Computed values

[HSE06 ΔSCF on r2SCAN+rVV10 geometries] Si(100)-(2×1), with one F on each dimer atom, surface Si atom (bonded to F and 2 Si, and to F of the adsorbate; 1.5 Å below the adsorbate-free surface's top heavy atom) beside reacted NF3 (split into N (on Si) and 3 × F (on Si)), coverage 0.85 per nm² (remark: other products may be lower): core-level Si 2p3/2 binding energy (from the vacuum level of the adsorbate-free surface, calibrated to one measured line) = 107.88 eV, core-level Si 2p3/2 binding-energy shift (relative to the substrate's own line) = 2.16 eV
[r2SCAN ΔSCF on r2SCAN+rVV10 geometries] bare β-Si3N4(0001), surface Si atom (bonded to 3 N, and to N of the adsorbate; 0.2 Å below the adsorbate-free surface's top heavy atom; one of 2 alike) beside reacted Ta(NMe2)5 (split into C8H23N4Ta (on N and Si), H (on N) and C2H6N (on Si)), coverage 0.67 per nm² (remark: its lab check passed, but had no case like this; the surface is metastable, as it has a lower form; other products may be lower): core-level Si 2p3/2 binding energy (from the vacuum level of the adsorbate-free surface, calibrated to one measured line) = 107.11 eV, core-level Si 2p3/2 binding-energy shift (relative to the substrate's own line) = 0.30 eV, initial-state part of the Si 2p3/2 shift (relative to the substrate's own line) = 0.42 eV, final-state (screening) part of the Si 2p3/2 shift (relative to the substrate's own line) = -0.12 eV
[HSE06 ΔSCF on r2SCAN+rVV10 geometries] buckled-dimer Si0.5Ge0.5(100)p(2×2) surface without adsorbates, surface Si atom (bonded to Si and Ge, and to 2 O of the adsorbate; 0.8 Å below the adsorbate-free surface's top heavy atom) beside reacted RuO4 (split into ORu (on Ge and Si), 2 × O (on Ge and Si) and O (on Si)), adsorbate coverage of 0.82 per nm² (remark: its lab check passed, but had no case like this; one random arrangement of the alloy; other products may be lower): core-level Si 2p3/2 binding energy (from the vacuum level of the adsorbate-free surface, calibrated to one measured line) = 104.66 eV, core-level Si 2p3/2 binding-energy shift (relative to the substrate's own line) = 0.44 eV